Crystal; Case; Method; Remark; Result
Si substituting for Mo at the coincidence interface of tetragonal MoSi2(110) with Ru(0001); one antisite atom per 1.24 nm², matched at 7:19 surface cells, rotated by 4.2°, Ru strained by 1.6% and 1.3%; r²SCAN; "not checked against measurements; an idealized interface, with no sites tried inside the Ru; a lower structure may exist; a lower, rearranged form isn't counted"; segregation energy from a substitutional site in bulk MoSi2 (negative if bound) (most stable site) -4.07 eV
Cl substituting for Mo at the metastable form of the coincidence interface of tetragonal MoSi2(110) with O-terminated α-quartz SiO2(0001); substituting on the most open Mo site, one solute atom per 1.59 nm², matched at 9:7 surface cells, rotated by 19°, SiO2 strained by 4.4% and 4%; r²SCAN; "not checked against measurements; an idealized interface, with no sites tried inside the SiO2; the partner has distorted; the clean interface may be only metastable; a lower, rearranged form isn't counted; the host has moments that may be an artifact; the solute relaxes over 1 Å off that site"; segregation energy from a substitutional site in bulk MoSi2 (negative if bound) -5.61 eV